{"formula": "GaSe", "case": "sheet, two layers, turned 180°, Se over Se", "xc": "LDA", "ionization potential [eV]": 5.80}
{"formula": "Al2GeSiY2", "sg": "Amm2", "case": "superlattice with a 1 + 1 repeat", "xc": "PW91", "density of states within about 0.4 eV of the Fermi level [states/eV per atom]": 0.301}